Computed values

Crystal; Case; Method; Remark; Result
O-substituted Si (Fd-3m, dopant site fraction 3.12%, dopant density 1.5×10²¹ cm⁻³); periodically repeated neutral impurities of C_2v symmetry, r2SCAN lattice of the pure host, spin-orbit coupling not included; HSE06 on r2SCAN geometries; "not checked against measurements; the host is distorted throughout the cell"; "band velocity relative to the undoped band's (corrected for the array's band folding, conduction band, at the level that one electron per dopant would reach) 0.89; spectral weight kept by the unfolded band (conduction band, at the level that one electron per dopant would reach) 66 %; share of the band on O (conduction band, at the level that one electron per dopant would reach) 2.7 %; share of the band on the replaced atom before doping (conduction band, at the level that one electron per dopant would reach) 3.1 %"
F-43m GaAs with [Sn_As] = 1.4×10²¹ cm⁻³ (6.25% of As sites); neutral dopants in a periodic supercell, undoped r2SCAN lattice parameters, without SOC; LAK on r2SCAN geometries; "not checked against measurements; the mass is rough, as the band is strongly mixed"; band velocity relative to the undoped band's (corrected for the array's band folding, at the Fermi surface) 1.02
ZnSe (F-43m) with Cl on 3.12% of the Se sites (6.9×10²⁰ cm⁻³); periodic array of neutral dopants, at the undoped r2SCAN lattice, no spin-orbit coupling; LAK on r2SCAN geometries; not checked against measurements; "band velocity relative to the undoped band's (corrected for the array's band folding, at the Fermi surface) 0.96; spectral weight kept by the unfolded band (at the Fermi surface) 85 %; share of the band on Cl (at the Fermi surface) 3.5 %; share of the band on the replaced atom before doping (at the Fermi surface) 1.7 %"
F-43m AlSb with [Si_Sb] = 1.1×10²¹ cm⁻³ (6.25% of Sb sites); ordered doping with neutral centers, lattice parameters constrained to undoped r2SCAN+rVV10 values, excluding spin-orbit coupling; r2SCAN; not checked against measurements; "band velocity relative to the undoped band's (corrected for the array's band folding, at the Fermi surface) 0.99; spectral weight kept by the unfolded band (at the Fermi surface) 97 %; share of the band on Si (at the Fermi surface) 4.7 %; share of the band on the replaced atom before doping (at the Fermi surface) 5.4 %"
2H-MoTe2 (P63/mmc) with a substitutional Ta_Mo density of 5.4×10²⁰ cm⁻³ (4.17% of the Mo sublattice); ordered uncharged dopants in a bulk layered crystal, r2SCAN+rVV10-optimized lattice of the undoped material, spin-orbit effects ignored; LAK on r2SCAN+rVV10 geometries; not checked against measurements; "band velocity relative to the undoped band's (corrected for the array's band folding, at the Fermi surface) 0.89; spectral weight kept by the unfolded band (at the Fermi surface) 71 %; share of the band on Ta (at the Fermi surface) 5.0 %; share of the band on the replaced atom before doping (at the Fermi surface) 2.9 %"
Sn-doped AlN (P63mc, 6.25% of Al sites substituted, 3.0×10²¹ cm⁻³); neutral dopants in a periodic supercell, undoped r2SCAN lattice parameters, without SOC; LAK on r2SCAN geometries; not checked against measurements; "band velocity relative to the undoped band's (corrected for the array's band folding, conduction band, at the level that one electron per dopant would reach) 1; spectral weight kept by the unfolded band (conduction band, at the level that one electron per dopant would reach) 63 %; share of the band on Sn (conduction band, at the level that one electron per dopant would reach) 36 %; share of the band on the replaced atom before doping (conduction band, at the level that one electron per dopant would reach) 5.7 %"
HfS2 (P-3m1) with V replacing 2.08% of the Hf atoms, i.e. 3.1×10²⁰ V atoms per cm³; ordered uncharged dopants in a bulk layered crystal, r2SCAN+rVV10-optimized lattice of the undoped material, spin-orbit effects ignored; TASK on r2SCAN+rVV10 geometries; not checked against measurements; "band velocity relative to the undoped band's (corrected for the array's band folding, conduction band, at the level that one electron per dopant would reach) 0.98; spectral weight kept by the unfolded band (conduction band, at the level that one electron per dopant would reach) 88 %; share of the band on V (conduction band, at the level that one electron per dopant would reach) 2.0 %; share of the band on the replaced atom before doping (conduction band, at the level that one electron per dopant would reach) 1.7 %"
Si-substituted anatase TiO2 (I41/amd) ([Si] = 1.8×10²¹ cm⁻³, 6.25% of Ti sites); neutral dopants in a periodic supercell, undoped r2SCAN lattice parameters, without SOC; TASK on r2SCAN geometries; not checked against measurements; "band velocity relative to the undoped band's (corrected for the array's band folding, conduction band, at the level that one electron per dopant would reach) 0.96; spectral weight kept by the unfolded band (conduction band, at the level that one electron per dopant would reach) 90 %; share of the band on Si (conduction band, at the level that one electron per dopant would reach) 0.0 %; share of the band on the replaced atom before doping (conduction band, at the level that one electron per dopant would reach) 6.0 %"
MgZnO2 (Pmc21) with Sn on 6.25% of the Mg sites (1.3×10²¹ cm⁻³); ordered alloy, periodic array of neutral dopants, at the undoped r2SCAN lattice, no spin-orbit coupling; r2SCAN; not checked against measurements; "band velocity relative to the undoped band's (corrected for the array's band folding, conduction band, at the level that one electron per dopant would reach) 0.83; spectral weight kept by the unfolded band (conduction band, at the level that one electron per dopant would reach) 74 %; share of the band on Sn (conduction band, at the level that one electron per dopant would reach) 6.7 %; share of the band on the replaced atom before doping (conduction band, at the level that one electron per dopant would reach) 0.6 %"
substitutionally Ga-doped MgZnO2 (Pmc21, 12.5% of Mg sites, 2.6×10²¹ cm⁻³); ordered alloy, neutral dopants in a periodic supercell, undoped r2SCAN lattice parameters, without SOC; HSE06 on r2SCAN geometries; not checked against measurements; "band velocity relative to the undoped band's (corrected for the array's band folding, at the Fermi surface) 1.04; spectral weight kept by the unfolded band (at the Fermi surface) 93 %; share of the band on Ga (at the Fermi surface) 7.0 %; share of the band on the replaced atom before doping (at the Fermi surface) 1.1 %"
P-4m2 GaAlAs2 doped with 1.4×10²¹ cm⁻³ Se (6.25% of the As sites); ordered alloy, neutral dopants in a periodic supercell, undoped r2SCAN lattice parameters, without SOC; r2SCAN; not checked against measurements; "band velocity relative to the undoped band's (corrected for the array's band folding, at the Fermi surface) 0.97; spectral weight kept by the unfolded band (at the Fermi surface) 95 %; share of the band on Se (at the Fermi surface) 4.3 %; share of the band on the replaced atom before doping (at the Fermi surface) 2.5 %"
SiGe (F-43m) with Zn replacing 3.12% of the Ge atoms (7.3×10²⁰ cm⁻³); ordered alloy, neutral dopants in a periodic supercell, undoped r2SCAN lattice parameters, without SOC; HSE06 on r2SCAN geometries; "not checked against measurements; the band is ill-defined at some k-points"; "band velocity relative to the undoped band's (corrected for the array's band folding, at the Fermi surface) 0.98; spectral weight kept by the unfolded band (at the Fermi surface) 70 %; share of the band on Zn (at the Fermi surface) 8.8 %; share of the band on the replaced atom before doping (at the Fermi surface) 1.9 %"